Within r2SCAN+rVV10, initially bare 4H-SiC(11-20), after adsorbing 11.2 HF per nm² (1.07 nm² cell) (remark: a rebuilt layer, which a real surface needn't reach; this method missed its lab check on level shifts) is found to have a ΔV_vac relative to the unmodified surface, referenced to the bulk-like potential in the slab interior of 0.84 eV.
germanium (100)-(2×1) with a single hydrogen on each dimer atom, after 1.6 H per nm² are replaced by chlorine (periodic surface cell, 1.28 nm² in area) was studied in rev-vdW-DF2//r2SCAN+rVV10 (remark: r2SCAN+rVV10 missed its lab check on level shifts), where its ΔV_vac relative to the unmodified surface, referenced to the bulk-like potential in the slab interior equals 0.56 eV.
Within r2SCAN+rVV10, GaN(0001), with three F for every four top Ga atoms, after replacing 2.9 N per nm² by 3 F each (1.05 nm² cell) (remark: a rebuilt layer, which a real surface needn't reach; the polar slab has an unscreened field) is found to have a ΔV_vac relative to the unmodified surface, referenced to the bulk-like potential in the slab interior of 0.24 eV.
Within HSE06//r2SCAN+rVV10, a rearranged form of fluorinated α-Al2O3(1-102), with terminal F and bridging F, after replacing 4.9 O per nm² by 2 F each (periodic surface cell, 1.22 nm² in area) (remark: a rebuilt layer, which a real surface needn't reach) is found to have a ΔV_vac relative to the unmodified surface, referenced to the bulk-like potential in the slab interior of 0.96 eV.